DFT results

formula  functional  remark  exchange rate per path with a surface atom at 25 °C [s⁻¹]  exchange rate per path with a surface atom at 100 °C [s⁻¹]  exchange rate per path with a surface atom at 250 °C [s⁻¹]  exchange rate per path with a surface atom at 400 °C [s⁻¹]
W monomer on Cu(100) with a quarter of the first-layer atoms replaced by Al  transition-state theory on r2SCAN+rVV10  not checked against measurements; the adatom is metastable, as it's lower once it enters or rearranges the surface; probably depends on the cell's size; functionals disagree on its spin; the added element's arrangement is assumed; the prefactor is assumed, and may be tenfold off  9.5e+06  1.2e+08  2e+09  1e+10
single aluminum atom on the (100) face of molybdenum  transition-state theory on r2SCAN+rVV10 with PBEsol's prefactor  this method missed its lab check on barriers; the slab's magnetism may be an artefact; the prefactor is assumed, and may be tenfold off  8.5e-15  2.1e-09  0.0031  8.0
Mo monomer on Co(0001) with a quarter of the first-layer atoms replaced by Ti  transition-state theory on r2SCAN+rVV10 with RPBE's prefactor  not checked against measurements; the added element's arrangement is assumed; the prefactor is assumed, and may be tenfold off  1.9e-14  3.9e-09  0.0045  10
a single Mo adatom on one layer of pseudomorphic Ti on Ta(110)  transition-state theory on PBEsol  not checked against measurements; the program warned about an electronic state; the added element's arrangement is assumed; the prefactor is assumed, and may be tenfold off  82  12000  3.6e+06  8.4e+07